Compound & Symmetry & System & Method & Remark & Change in the rigid work of separation per Re atom (from the pure crystal's) [eV] & Peak traction (in rigid separation) [GPa] & Relative change in the peak traction (from the pure crystal's) [%] \\
\hline
CoSi$_{2}$ & Fm-3m, #225 & brittle cleavage along a (111) sheet of Re solutes occupying Co lattice sites, fluorite (C1) structure, 2.05 Re atoms/nm², i.e. 1 per 4 primitive cells of the cleavage plane, no net charge in the cell, fracture between atomic planes separated by 1.53 Å, both surfaces terminated by Si & r2SCAN & not checked against measurements & -0.50 & 29.4 & -4.4 \\